DFT results

Within PET-OMAD-S (machine-learned potential), SrAl₂SnSi (I4mm) (remark: doubtful: it relaxed to a cell whose proportions differ from the given one's by over 8%) is found to have a bulk modulus of 43 GPa. AcLuSe₃ (Cmcm) was studied in HISS, where its bulk modulus equals 67 GPa. Fr₂MoAgI₆ (Fm3̄m) was studied in optPBE-vdW, where its bulk modulus equals 21 GPa. ordered Ba₀.₅Sr₀.₅ZnSi₀.₅Sn₀.₅ (P3m1) was studied in PBEsol, where its bulk modulus equals 46 GPa. Zr₄MgSiC₂ (P6̄m2) was studied in PBEsol, where its bulk modulus equals 114 GPa. Ga₂Si₂O₇ (Fd3̄m) was studied in PBEsol, where its bulk modulus equals 259 GPa. TiMo₆Ga (Amm2) was studied in PET-OMat-S (machine-learned potential), where its bulk modulus equals 200 GPa. Within GFN1-xTB (tight binding), In₂AlP₂As (I4̄m2) is found to have a bulk modulus of 66 GPa.